Simulation summary

formula & case & theory & remark & highest occupied energy level vs. that of the polar Pca2_1 polymorph, aligned on the anions [eV] & CBM relative to the polar Pca21 phase's CBM, anion-aligned [eV] \\
\hline
m-HfO$_{2}$ (P21/c) with 50 cat.% Zr filling consecutive cation layers one by one along the polar phase's a axis & relaxed lattice, Hf$_{16}$Zr$_{16}$O$_{64}$ simulation cell & HSE06 on r²SCAN+rVV10 geometries & not checked against measurements & 0.02 & -0.38 \\
tetragonal (P42/nmc) ZrO2 with La on 6.25% of the cation sites, Gd on 6.25% of the cation sites and compensating vacancies on 3.12% of the O sites & stress-free, one quasi-random Zr28La2Gd2O62 cell & HSE06 on r²SCAN+rVV10 geometries & not checked against measurements; the polar phase is strongly distorted; 4f levels left out & -0.10 & 0.21 \\
t-ZrO$_{2}$:Ba (P42/nmc) with 9.38% Ba on the cation sublattice and 4.69% charge-compensating V_O on the O sublattice & zero pressure, one Zr$_{29}$Ba$_{3}$O$_{61}$ SQS & HSE06 on r²SCAN+rVV10 geometries & not checked against measurements; the polar phase is strongly distorted; the tetragonal cell is distorted, and is tetragonal only on average & -0.02 & -0.03 \\
tetragonal (P42/nmc) ZrO2 with La on 6.25% of the cation sites and Ta on 6.25% of the cation sites & stress-free, one quasi-random Zr28La2Ta2O64 cell & HSE06 on r²SCAN+rVV10 geometries & not checked against measurements & -0.14 & 0.10 \\
HfO$_{2}$ in the orthorhombic Pbcn structure with 6.25% La and 3.12% W substitution on the cation sublattice & zero pressure, one Hf$_{29}$La$_{2}$WO$_{64}$ SQS & HSE06 on r²SCAN+rVV10 geometries & not checked against measurements & -0.25 & 0.22 \\
tetragonal (P42/nmc) HfO2 & stress-free & HSE06 on r²SCAN+rVV10 geometries & not checked against measurements & -0.17 & 0.04 \\
Hf$_{0.5}$Zr$_{0.5}$O$_{2}$:Sr (9.38 cat%) in the monoclinic P21/c phase with compensating V_O on 4.69% of sites & zero pressure, one Zr$_{15}$Hf$_{14}$Sr$_{3}$O$_{61}$ SQS & HSE06 on r²SCAN+rVV10 geometries & not checked against measurements & -0.04 & -0.17 \\
antipolar orthorhombic (Pbca) ZrO2 with Er on 12.5% of the cation sites and compensating vacancies on 3.12% of the O sites & stress-free, one quasi-random Zr28Er4O62 cell & HSE06 on r²SCAN+rVV10 geometries & not checked against measurements; a more distorted form of the stress-free polar phase is lower; 4f levels left out & -0.07 & 0.29 \\
Sc-doped antipolar o-Hf$_{0.5}$Zr$_{0.5}$O$_{2}$ (Pbca), Sc on 6.25% of cation sites, 1.56% compensating and 1.56% uncompensated V_O as fractions of O sites & zero pressure, one Hf$_{15}$Zr$_{15}$Sc$_{2}$O$_{62}$ SQS & HSE06 on r²SCAN+rVV10 geometries & not checked against measurements & 0.02 & -0.03 \\
orthorhombic antipolar Hf$_{0.5}$Zr$_{0.5}$O$_{2}$ (space group No. 61, Pbca) containing scandium on 18.8% of its cation sites and charge-balancing oxygen vacancies on 4.69% of its O sites & zero pressure, one Hf$_{13}$Zr$_{13}$Sc$_{6}$O$_{61}$ SQS & HSE06 on r²SCAN+rVV10 geometries & not checked against measurements; the polar phase is strongly distorted; a more distorted form of the stress-free polar phase is lower & -0.03 & 0.10 \\
ZrO$_{2}$:Y,Sc (P21/c monoclinic), Y on 6.25% and Sc on 6.25% of cation sites, compensating vacancies on 3.12% of O sites & zero pressure, one Zr$_{28}$Y$_{2}$Sc$_{2}$O$_{62}$ SQS & HSE06 on r²SCAN+rVV10 geometries & not checked against measurements; a more distorted form of the stress-free polar phase is lower & -0.07 & 0.06 \\
tetragonal (P42/nmc) HfO2 with Y on 6.25% of the cation sites and Ta on 6.25% of the cation sites & stress-free, one quasi-random Hf28Y2Ta2O64 cell & HSE06 on r²SCAN+rVV10 geometries & not checked against measurements; the tetragonal cell is distorted, and is tetragonal only on average & -0.11 & 0.02 \\
monoclinic (P21/c) ZrO2 with Gd on 12.5% of the cation sites and Ta on 12.5% of the cation sites & stress-free, one quasi-random Zr24Gd4Ta4O64 cell & HSE06 on r²SCAN+rVV10 geometries & not checked against measurements; 4f levels left out & -0.04 & -0.24 \\
antipolar Pbca ZrO$_{2}$ co-doped with 3.12% Gd on the cation sublattice and 1.56% F on the anion sublattice & zero pressure, one Zr$_{31}$GdO$_{63}$F SQS & HSE06 on r²SCAN+rVV10 geometries & not checked against measurements; 4f levels left out & -0.12 & -0.18 \\
antipolar orthorhombic (Pbca) Hf0.5Zr0.5O2 with Y on 6.25% of the cation sites and Ta on 6.25% of the cation sites & stress-free, one quasi-random Hf14Zr14Y2Ta2O64 cell & HSE06 on r²SCAN+rVV10 geometries & not checked against measurements & -0.12 & -0.12 \\
monoclinic (P21/c) Hf0.5Zr0.5O2 with In on 3.12% of the cation sites and Ta on 3.12% of the cation sites & stress-free, one quasi-random Hf15Zr15InTaO64 cell & HSE06 on r²SCAN+rVV10 geometries & not checked against measurements & 0.02 & -0.11 \\
tetragonal (P42/nmc) ZrO2 with Ta on 12.5% of the cation sites and N on 6.25% of the anion sites & stress-free, one quasi-random Zr28Ta4O60N4 cell & HSE06 on r²SCAN+rVV10 geometries & not checked against measurements & -0.13 & 0.33 \\
antipolar orthorhombic (Pbca) HfO2 with Al on 6.25% of the cation sites, Ti on 3.12% of the cation sites and compensating vacancies on 1.56% of the O sites & stress-free, one quasi-random Hf29Al2TiO63 cell & HSE06 on r²SCAN+rVV10 geometries & not checked against measurements & 0.00 & -0.35 \\
orthorhombic antipolar Hf$_{0.5}$Zr$_{0.5}$O$_{2}$ (space group No. 61, Pbca) containing zinc on 6.25% of its cation sites and charge-balancing oxygen vacancies on 3.12% of its O sites & zero pressure, one Hf$_{15}$Zr$_{15}$Zn$_{2}$O$_{62}$ SQS & HSE06 on r²SCAN+rVV10 geometries & not checked against measurements & -0.14 & -0.07 \\
antipolar orthorhombic (Pbca) Hf0.5Zr0.5O2 with B on 12.5% of the cation sites and compensating vacancies on 3.12% of the O sites & stress-free, one quasi-random Hf14Zr14B4O62 cell & HSE06 on r²SCAN+rVV10 geometries & not checked against measurements & -0.07 & -0.01 \\
Hf$_{0.5}$Zr$_{0.5}$O$_{2}$ in the orthorhombic Pbcn structure with 12.5% Lu and 12.5% Nb substitution on the cation sublattice & zero pressure, one Hf$_{12}$Zr$_{12}$Lu$_{4}$Nb$_{4}$O$_{64}$ SQS & HSE06 on r²SCAN+rVV10 geometries & not checked against measurements & -0.34 & 0.28 \\
Hf$_{0.5}$Zr$_{0.5}$O$_{2}$:Bi (12.5 cat%) in the monoclinic P21/c phase with compensating V_O on 3.12% of sites & zero pressure, one Hf$_{14}$Zr$_{14}$Bi$_{4}$O$_{62}$ SQS & HSE06 on r²SCAN+rVV10 geometries & not checked against measurements & 0.16 & 0.11 \\
HfO$_{2}$ in the monoclinic P21/c phase, Al substituting on 3.12% of cation sites and F on 1.56% of anion sites & zero pressure, one Hf$_{31}$AlO$_{63}$F SQS & HSE06 on r²SCAN+rVV10 geometries & not checked against measurements & 0.07 & -0.36 \\
non-polar orthorhombic (Pbcn) Hf0.5Zr0.5O2 with Sn on 18.8% of the cation sites & stress-free, one quasi-random Hf13Zr13Sn6O64 cell & HSE06 on r²SCAN+rVV10 geometries & not checked against measurements & -0.36 & 0.16 \\